A surface Cu atom (bonded to 9 Cu, and to S of the adsorbate; 0.1 Å above the adsorbate-free surface's top heavy atom; one of 3 alike) beside reacted COS (split into CO (on Cu) and S (on Cu)) on clean Cu(111) (1.14 nm⁻² coverage) was studied in RPBE ΔSCF on r2SCAN+rVV10 geometries (remark: its lab check passed, but had no case like this; other products may be lower), where its Cu 2p3/2 BE (vs. EF, one-point calibration to experiment) equals 932.74 eV and its Cu 2p3/2 binding energy shift relative to the substrate peak equals -0.07 eV.